r2SCAN+rVV10 run on orthorhombic antipolar HfO2 (space group No. 61, Pbca) containing cerium on 6.25% of its cation sites, lattice-matched to the polar phase's (001) plane under +3% biaxial strain, own minimum-energy orientation, cation disorder from a single Hf30Ce2O64 SQS finished: mean atomic charge of Ce from Bader analysis = 2.41 e, mean atomic charge of Hf from Bader analysis = 2.73 e, mean atomic charge of O from Bader analysis = -1.36 e